Compound & System & Method & Remark & Result \\
\hline
the reaction Mo(PhEt)* → Mo* + PhEt* on Mo(321) & PhEt: ethylbenzene & RPBE//rev-vdW-DF2 & the barrier may be too low, as DFT didn't follow the whole path & activation energy (E$_a$) relative to the adsorbed reactant state 0.78 eV \\
reaction cyclo[C(C(C)2)CCC(CH3)(O)CHCH]* → cyclo[C(CC)CCC(CH3)(O)CHCH]* + C* on Ru(10-11) & - & optB88-vdW//rev-vdW-DF2 & the same calculation in rev-vdW-DF2 missed its lab check & activation energy (E$_a$) relative to the adsorbed reactant state 0.71 eV \\
the reaction OH* → H* + O* on Rh(211) precovered with 7.5 O per nm² & 1.07 nm² cell & RPBE//rev-vdW-DF2 & - & activation energy (E$_a$) relative to the adsorbed reactant state 1.25 eV; E$_{TS}$ − E(separately adsorbed products) 0.32 eV; transition-state energy relative to that on the clean surface, both referenced to the gas phase 0.72 eV \\
O$_2$* → 2 O* on O-precovered Ir(111) (9.7 O/nm²) & slab cell with a surface area of 1.03 nm² & rev-vdW-DF2 & this method missed its lab check on clean surfaces' barriers; the layer rearranges into a higher form than its reference, and a lower one may exist; the barrier may be too high, as the path starts above the reactants' lowest state; the search may have missed a lower arrangement of the layer & activation energy (E$_a$) relative to the adsorbed reactant state 0.36 eV \\